CoCu5 [P-3m1] was studied in PBEsol, where its net magnetic moment equals 0.3 μB/atom.

Within PBE, VNa₂O₃ [Cmc2₁, no. 36] is found to have a net magnetic moment of 0.2 μB/atom.

Within PBEsol, NiPt₂Co [P3m1, no. 156] (-1.5% equibiaxial strain in (0001)) is found to have a net magnetic moment of 0.8 μB/atom.

Within PBE, Zr₂VHfS₈ [C2/m, no. 12] is found to have a net magnetic moment of 0.1 μB/atom.

ordered Ge₀.₅Sn₀.₅V₂C₂ [Imm2, no. 44] was studied in PBEsol, where its net magnetic moment equals 0.2 μB/atom.

Within r2SCAN, Au₅Co₃ [P4mm, no. 99] is found to have a net magnetic moment of 0.7 μB/atom.

GaCoCsF₆ [Imma, no. 74] was studied in r2SCAN, where its net magnetic moment equals 0.0 μB/atom.

Within LDA, SnVS₂Se₂ [P3m1, no. 156] (-1.6% equibiaxial strain in (0001)) is found to have a net magnetic moment of 0.2 μB/atom.

Within LDA, Ni₆FeMn [P4/mmm, no. 123] (biaxially strained by -3.6% in the (001) plane, cell otherwise fixed) is found to have a net magnetic moment of 1.1 μB/atom.

AlMn₂Sb [P2₁, no. 4] (-0.8% equibiaxial strain in (100)) was studied in PBE, where its net magnetic moment equals 1.0 μB/atom.

vanadium(IV) oxide [I4/m, no. 87] was studied in PBEsol, where its net magnetic moment equals 0.3 μB/atom.

TiCrCN [P4/mmm] was studied in revPBE (remark: not the ground state), where its net magnetic moment equals 0.6 μB/atom.